Compound & Space group & Method & ΔE to VB top of opposite spin [eV] \\
\hline
monoclinic GdB$_{3}$O$_{6}$ & C2/c & r²SCAN & 0.10 \\
RbNa2BeF6 & C2/c & r²SCAN & 0.01 \\
Br2 F1 Gd1 & P6$_{3}$/mmc & r²SCAN+rVV10 & 0.03 \\
tetragonal LiGdCl$_{4}$ & I4$_{1}$/a & r²SCAN & 0.02 \\
Ba2ScF8 & C2/m & r²SCAN & 0.02 \\
NaCa2EuF8 & I4/mmm & r²SCAN & 1.33 \\
monoclinic Cs$_{3}$Ba(PO$_{4}$)$_{2}$ & C2/m & r²SCAN & 0.31 \\
monoclinic Ca$_{3}$F$_{7}$ & C2/m & r²SCAN & 0.01 \\